orthorhombic ZrAu2Zn2 (Cmcm, orthorhombic) by r2SCAN => Bader partial charge averaged over Zr sites 1.70 e, Bader partial charge averaged over Au sites -1.02 e, Bader partial charge averaged over Zn sites 0.17 e
trigonal Ba2Mn2AlF11 (P32, trigonal) by r²SCAN+U => effective mass of holes in the c direction 20 m0